When tetragonal (P42/nmc) HfO2 with Si on 6.25% of the cation sites (clamped to the polar phase's (111) plane at -1% biaxial strain, in its own lowest orientation, one quasi-random Hf30Si2O64 cell) is calculated with r2SCAN+rVV10 (remark: not checked against measurements; the tetragonal cell is distorted, and is tetragonal only on average), the average high-frequency dielectric constant ε∞ is 4.62.

When m-phase Hf0.5Zr0.5O2 (P21/c) containing scandium at 6.25% and tungsten at 3.12% of all cations (stress-free, Zr15Hf14Sc2WO64 SQS supercell, one configuration) is calculated with DFT-HSE06 (remark: not checked against measurements), the average high-frequency dielectric constant ε∞ is 4.43.

When dual cation-doped m-Hf0.5Zr0.5O2 (P21/c) with La on 6.25% and Ge on 3.12% of cation sites and charge-compensating vacancies on 1.56% of O sites (stress-free, Zr15Hf14La2GeO63 SQS supercell, one configuration) is calculated with DFT-HSE06 (remark: not checked against measurements), the average high-frequency dielectric constant ε∞ is 4.36.

When P42/nmc tetragonal ZrO2, In on 6.25% of cation sites, compensating O vacancies on 1.56% of O sites (stress-free, Zr30In2O63 SQS supercell, one configuration) is calculated with DFT-r2SCAN (remark: not checked against measurements), the average high-frequency dielectric constant ε∞ is 5.03.

We ran DFT-HSE06 on polar orthorhombic ZrO2 (space group 29) with cation-site Cr at 12.5% and compensating O vacancies on 3.12% of the O sublattice (stress-free, Zr28Cr4O62 SQS supercell, one configuration) (remark: not checked against measurements) and found that its average high-frequency dielectric constant ε∞ is 4.69.

We ran DFT-PBEsol on P42/nmc-phase HfO2 with 6.25% Y and 3.12% Ti cation substitution, compensated by vacancies on 1.56% of the O sites (stress-free, Hf29Y2TiO63 SQS supercell, one configuration) (remark: not checked against measurements) and found that its average high-frequency dielectric constant ε∞ is 5.15.

When La/Nb co-doped tetragonal HfO2 (P42/nmc) with 12.5% La and 12.5% Nb on the cation sites (stress-free, Hf24La4Nb4O64 SQS supercell, one configuration) is calculated with DFT (LDA) (remark: not checked against measurements; the tetragonal cell is distorted, and is tetragonal only on average), the average high-frequency dielectric constant ε∞ is 5.37.

We ran DFT-PBEsol on monoclinic (P21/c) HfO2 with Al on 12.5% of the cation sites and compensating vacancies on 3.12% of the O sites, with the dopants filling adjacent cation planes in turn, normal to the polar phase's c axis (stress-free, Hf28Al4O62 cell) (remark: not checked against measurements) and found that its average high-frequency dielectric constant ε∞ is 4.70.

We ran DFT-HSE06 on Gd/Ta co-doped tetragonal HfO2 (P42/nmc) with 6.25% Gd and 6.25% Ta on the cation sites (stress-free, Hf28Gd2Ta2O64 SQS supercell, one configuration) (remark: not checked against measurements; the tetragonal cell is distorted, and is tetragonal only on average) and found that its average high-frequency dielectric constant ε∞ is 4.44.

When m-phase ZrO2 (P21/c) containing lanthanum at 3.12% and niobium at 3.12% of all cations (stress-free, Zr30LaNbO64 SQS supercell, one configuration) is calculated with DFT-HSE06 (remark: not checked against measurements), the average high-frequency dielectric constant ε∞ is 4.54.

When tetragonal (P42/nmc) HfO2 with Y on 12.5% of the cation sites, Ce on 6.25% of the cation sites and compensating vacancies on 3.12% of the O sites (stress-free, one quasi-random Hf26Y4Ce2O62 cell) is calculated with DFT-PBEsol (remark: not checked against measurements; the tetragonal cell is distorted, and is tetragonal only on average), the average high-frequency dielectric constant ε∞ is 5.22.

We ran DFT (LDA) on tetragonal (P42/nmc) Hf0.5Zr0.5O2 with Si on 6.25% of the cation sites and uncompensated vacancies on 3.12% of the O sites (stress-free, one quasi-random Hf15Zr15Si2O62 cell) (remark: not checked against measurements) and found that its average high-frequency dielectric constant ε∞ is 5.70.

We ran DFT (LDA) on P42/nmc tetragonal ZrO2, Bi on 18.8% of cation sites, compensating O vacancies on 4.69% of O sites (stress-free, Zr26Bi6O61 SQS supercell, one configuration) (remark: not checked against measurements; the cell is held, and may deform if free) and found that its average high-frequency dielectric constant ε∞ is 5.91.

When polar orthorhombic HfO2 (space group 29) with cation-site Mg at 3.12% and compensating O vacancies on 1.56% of the O sublattice (stress-free, Hf31MgO63 SQS supercell, one configuration) is calculated with DFT-PBEsol (remark: not checked against measurements), the average high-frequency dielectric constant ε∞ is 5.06.

We ran DFT-HSE06 on m-phase ZrO2 (P21/c) containing yttrium at 12.5% and molybdenum at 6.25% of all cations (stress-free, Zr26Y4Mo2O64 SQS supercell, one configuration) (remark: not checked against measurements) and found that its average high-frequency dielectric constant ε∞ is 4.56.

We ran DFT-PBEsol on t-phase ZrO2 (P42/nmc) doped with 12.5% Ga (cation-site basis) and 6.25% F (anion-site basis) (stress-free, Zr28Ga4O60F4 SQS supercell, one configuration) (remark: not checked against measurements; the tetragonal cell is distorted, and is tetragonal only on average) and found that its average high-frequency dielectric constant ε∞ is 5.24.

We ran DFT-PBEsol on polar orthorhombic (Pca21) HfO2 with Tb on 12.5% of the cation sites and compensating vacancies on 3.12% of the O sites (stress-free, one quasi-random Hf28Tb4O62 cell) (remark: not checked against measurements) and found that its average high-frequency dielectric constant ε∞ is 5.00.

When tetragonal P42/nmc ZrO2 with Ce substituting 12.5% of the cations (polar-phase (001) in-plane lattice, ε∥ = 0%, this phase in its lowest-energy epitaxial orientation, single quasirandom Zr28Ce4O64 supercell) is calculated with DFT (LDA) (remark: not checked against measurements), the average high-frequency dielectric constant ε∞ is 5.87.

When dual cation-doped m-HfO2 (P21/c) with Gd on 12.5% and Si on 6.25% of cation sites and charge-compensating vacancies on 3.12% of O sites (stress-free, Hf26Gd4Si2O62 SQS supercell, one configuration) is calculated with DFT-r2SCAN (remark: not checked against measurements), the average high-frequency dielectric constant ε∞ is 4.30.

When m-phase Hf0.5Zr0.5O2 (P21/c) containing indium at 12.5% and tantalum at 12.5% of all cations (stress-free, Hf12Zr12In4Ta4O64 SQS supercell, one configuration) is calculated with DFT (LDA) (remark: not checked against measurements), the average high-frequency dielectric constant ε∞ is 5.23.

We ran DFT-r2SCAN on Mg/W co-doped tetragonal ZrO2 (P42/nmc) with 3.12% Mg and 3.12% W on the cation sites (stress-free, Zr30MgWO64 SQS supercell, one configuration) (remark: not checked against measurements) and found that its average high-frequency dielectric constant ε∞ is 5.03.

When polar Pca2₁ ZrO2 with cation-site fractions of 9.38% Sc and 9.38% V (stress-free, Zr26Sc3V3O64 SQS supercell, one configuration) is calculated with r2SCAN+rVV10 (remark: not checked against measurements), the average high-frequency dielectric constant ε∞ is 5.28.

We ran DFT-r2SCAN on P42/nmc tetragonal HfO2, Nd on 6.25% of cation sites, compensating O vacancies on 1.56% of O sites (polar-phase (111) in-plane lattice, ε∥ = 0%, this phase in its lowest-energy epitaxial orientation, single quasirandom Hf30Nd2O63 supercell) (remark: not checked against measurements; the tetragonal cell is distorted, and is tetragonal only on average) and found that its average high-frequency dielectric constant ε∞ is 4.68.

When P42/nmc tetragonal ZrO2, Be on 6.25% of cation sites, compensating O vacancies on 3.12% of O sites (stress-free, Zr30Be2O62 SQS supercell, one configuration) is calculated with DFT-r2SCAN (remark: not checked against measurements), the average high-frequency dielectric constant ε∞ is 4.90.